We ran DFT (r2SCAN) on monoclinic Cs6H4IBr (C2/m) (remark: without LO-TO splitting) and found that its top zone-centre optical mode is 631 1/cm.
We ran rVV10 on monoclinic InSiTe3 (C2/m) and found that its bulk elastic modulus is 26 GPa.
We ran DFT (r2SCAN) on hexagonal Y3LiAl3Ge2 (P-62m) and found that its phonon contribution to the basal-plane electrical resistivity at 300 K is 32.88 μΩ·cm, its phonon resistivity ρ_ph parallel to c at T = 300 K is 38.05 μΩ·cm, its electron-phonon coupling constant λ is 0.339 and its electron mean free path at 300 K is 7.309 nm.
When Ga2NAs (P3m1) (+0.5% biaxial strain in the (11-20) plane) is calculated with SevenNet-0 (machine-learned potential), the E_strained − E_unstrained is 0.192 meV atom⁻¹ and the mean biaxial stress (tension positive) is 0.334 GPa.
We ran DFT (PBEsol) on tetragonal Y2ScInO (P4/mmm) and found that its C33 is 168.4 GPa, its C44 is 63.67 GPa, its Drude plasma energy ħω_p averaged over directions is 3.701 eV, its in-plane Drude plasma frequency is 3.787 eV, its intraband plasma frequency ω_p (E ∥ c) is 3.522 eV and its product of resistivity and electron mean free path, averaged over directions is 14.13 10⁻¹⁶ Ω m².
We ran DFT (PBEsol) on Ti3TaGa2C2 (P3m1) and found that its density of electronic states g(E) within roughly 0.2 eV on either side of the Fermi level is 0.376 states/eV per atom, its polycrystalline shear modulus in the Voigt-Reuss-Hill approximation is 120.4 GPa, its Young's modulus (Voigt–Reuss–Hill average) is 291.0 GPa, its C11 is 334.9 GPa, its C12 is 80.61 GPa and its C13 is 95.34 GPa.
When tetragonal LaY4Cu (P4/mmm) (using the LaY4Ag cell parameters) is calculated with DFT (PBEsol), the electrical resistivity at 300 K is 92.0 μΩ·cm.
We ran DFT (r2SCAN) on monoclinic BeZn4Se2Te3 (Cm) and found that its hole effective mass (harmonic mean over directions) is 0.390 mₑ.
When Sr2RuCdO6 (C2/m) is calculated with DFT (PBEsol), the average volume per atom is 13.2 A^3/atom.
When NiCo2Ge2 (P3m1) is calculated with LDA (VWN), the density of electronic states g(E) within roughly 0.2 eV on either side of the Fermi level is 0.868 states/eV per atom.
When cubic NaAgTe (F-43m) is calculated with AK13, the electron effective mass is 0.23 mₑ.
We ran HSEsol on cubic WIr7 (Fm-3m) and found that its density of electronic states g(E) within roughly 0.2 eV on either side of the Fermi level is 0.474 states/eV per atom, its polycrystalline shear modulus in the Voigt-Reuss-Hill approximation is 283.5 GPa, its Young's modulus (Voigt–Reuss–Hill average) is 694.1 GPa, its C11 is 718.3 GPa, its C12 is 269.7 GPa and its C44 is 331.6 GPa.